First-principles data

otherwise H-terminated Si(001)-2×1, band of the Ge-H stretch of GeH bonded to Ge and Si (one mode per cell) at the reacting site after the step GeH3* → GeH* + H2(g) (at the two atoms of one dimer (Ge-GeH3 and Ge-H)), 2.4 nm² supercell by r²SCAN+rVV10 (remark: the product may have lower forms) -> harmonic vibrational frequency 1806 1/cm, anharmonic wavenumber ν̃_anh (Morse approximation) 1722 1/cm, ω_harm (D in place of H) 1286 1/cm